First-principles data

Compound & Space group & System & Functional & Remark & Isotropic hyperfine parameter a(⁶⁹Ga) [MHz] & Anisotropic part (A∥ − a$_{iso}$)/2 of the ⁶⁹Ga hyperfine interaction [MHz] \\
\hline
wurtzite GaN & P63mc & Mn on Ga's site next to interstitial F, charge 0, spin 3/2, about Cs symmetry, nucleus: Ga with 4 N at 1.95 to 2.05 Å and 1 F at 2.04 Å, 3.15 Å from the atom with the most spin, mean of 2 alike & DD-PBE0 on HSE06 geometries & the isotropic part lacks core polarization & 13.6 & 1.49 \\